Computed values

- InCuIrZr (F-43m, no. 216): TM formation energy -0.44 eV per atom
- Pt4P3N5 (R3, no. 146): DFT (r2SCAN) formation energy -0.09 eV per atom
- Sc4B2SbTe (P-6m2, no. 187): DFT-PBEsol formation energy -0.54 eV per atom
- YbNi4Zn (F-43m): hybrid DFT (HSE06) (remark: doubtful) formation energy -0.13 eV per atom